{"formula": "LaNbO3", "sg": "Pma2", "xc": "r²SCAN", "volume [Å3/atom]": 14.2}
{"formula": "Hf2SnO6", "sg": "Pbcn", "xc": "r2SCAN+rVV10", "volume [Å3/atom]": 12.1}
{"formula": "LaSc2Ge3", "sg": "P63/mmc", "xc": "r²SCAN", "volume [Å3/atom]": 23.5}
{"formula": "CaTiP2O6", "sg": "P-1, No. 2", "xc": "r2SCAN+U", "volume [Å3/atom]": 12.9}